Simulation summary

Q: What does DFT-r2SCAN give for ScCuP2 [No. 129]?
A: The average interband ε₂ between 800 and 2500 nm is 19.

Q: What does r2SCAN+rVV10 give for Ag2TeS3 [Cmc21]?
A: The average electron effective mass is 1.20 mₑ.

Task: estimate the DFT-r2SCAN result for Ba2AgPuO6 [No. 12].
Answer: unsigned on-site spin magnetic moment (Pu, w/ SOC) 1.13 Bohr magnetons

Q: What does r2SCAN+rVV10 give for Sr2CuHfSe5 [No. 36]?
A: The absolute value of eQV_zz/h at the hafnium nucleus is 979 MHz and the highest nuclear quadrupole resonance frequency of hafnium is 209 MHz.

Q: What does r2SCAN+rVV10 give for Mo2Sb2O11 [No. 166]?
A: The elastic stiffness C11 is 170 GPa, the elastic stiffness C12 is 78.6 GPa, the elastic stiffness C13 is 28.8 GPa, the elastic stiffness C33 is 38.7 GPa, the elastic stiffness C44 is 23.6 GPa and the elastic stiffness C14 is -2.7 GPa.

Task: estimate the DFT-r2SCAN result for Li4AlTcO6 [No. 5].
Answer: Bader partial charge averaged over Li sites 0.90 e, Bader partial charge averaged over Al sites 2.58 e, Bader partial charge averaged over Tc sites 2.29 e and Bader partial charge averaged over O sites -1.41 e

Task: estimate the r2SCAN+rVV10 result for K3TlIn2I6 [No. 12].
Answer: average Bader volume of K 22.8 Å^3, average Bader volume of Tl 34.1 Å^3, average Bader volume of In 33.2 Å^3 and average Bader volume of I 56.8 Å^3

Q: What does DFT-r2SCAN give for ZrAuZn3 [P21/m]?
A: The elastic stiffness C46 is 0.0 GPa.

Q: What does r2SCAN+U give for Tl2CuMnCl6 [No. 87]?
A: The net magnetization is 0.19 T.

Task: estimate the DFT-r2SCAN result for Mg4GaBi2 [No. 1].
Answer: ρ × λ (worst axis) 116 ×10⁻¹⁶ Ω m²

Task: estimate the r2SCAN+rVV10 result for Ba2CaIn2Bi4 [No. 12].
Answer: abs. cross section per particle volume (small sphere in water, 400–700 nm) 11 μm²/μm³ and abs. cross section per particle volume (small sphere in water, 700–1350 nm) 6.0 μm²/μm³

Q: What does DFT-r2SCAN give for MnCu4Au [No. 47]?
A: The electronic density of states N(EF) with SO coupling is 0.33 per eV per atom.

Q: What does DFT-r2SCAN give for Eu2Ni2Br [P-6m2]?
A: The NN Ni–Ni separation is 2.32 Å, the nearest-neighbour Eu–Ni distance is 3.01 Å and the nearest-neighbour Eu–Br distance is 3.27 Å.

Q: What does DFT-r2SCAN give for TaW14Mo [No. 65]?
A: The ε2^inter(3 eV) is 20 and the ε2^inter(5 eV) is 21.

Task: estimate the r2SCAN+rVV10 result for Cs2CeSc2Se6 [No. 12].
Answer: conduction-band density-of-states effective mass 34 mₑ, effective density of states for electrons at T = 300 K 4.9e+21 cm⁻³, energy separation between the two lowest conduction bands 0.16 eV, hole mass 1.2 mₑ, density of states effective mass of holes 2.4 mₑ and effective DOS Nv (T = 300 K) 9.6e+19 cm⁻³

Task: estimate the r2SCAN+rVV10 result for PbTmInBr6 [No. 163].
Answer: nearest-neighbour Tm–Br distance 2.76 Å, nearest-neighbour Pb–Br distance 3.02 Å and nearest-neighbour In–Br distance 3.24 Å

Task: estimate the r2SCAN+rVV10 shifted to the HSE06 gap result for Cs4KTl3Br8 [No. 166].
Answer: zero-frequency electronic refractive index 1.81, clamped-ion dielectric permittivity ε(∞) 3.27, optical constant n at 589 nm 1.86, Δn (long-wavelength limit) 0.015, birefringence (λ = 589 nm) 0.018 and νd 24

Q: What does DFT-r2SCAN give for RuSi [No. 14]?
A: The bulk modulus K is 212 GPa.

Q: What does r2SCAN+rVV10 give for RbNa3Tl2I6 [C2/m]?
A: The nearest-neighbour Na–I distance is 3.19 Å, the nearest-neighbour Tl–I distance is 3.46 Å and the nearest-neighbour Rb–I distance is 3.55 Å.

Task: estimate the r2SCAN+rVV10 result for C5H16CdCl2O9P2 [No. 2].
Answer: electron mass 10° off the [111] direction 4.7 mₑ, effective mass of electrons at an angle of 22° to the crystallographic b axis 9.2 mₑ and effective electron mass at 20° to the a direction 24 mₑ

Q: What does DFT-r2SCAN give for LaRuAl4Si2 [No. 123]?
A: The Vzz at the Si nucleus is 0.99 ×10²¹ V/m² and the ηQ(Si) is 0.00.

Q: What does DFT-r2SCAN give for Ti3Cu4Si2 [No. 189]?
A: The width of the hyperbolic region is 0.00 eV and the average interband ε₂ between 800 and 2500 nm is 34.

Task: estimate the DFT-r2SCAN result for Ni3Rh7 [No. 12].
Answer: ρ × λ (worst axis) 8.30 ×10⁻¹⁶ Ω m² and current spin polarization -18 %

Q: What does DFT-r2SCAN give for SbB2O4F [No. 145]?
A: The Bader partial charge averaged over Sb sites is 2.11 e, the Bader partial charge averaged over B sites is 2.45 e, the Bader partial charge averaged over O sites is -1.53 e and the Bader partial charge averaged over F sites is -0.87 e.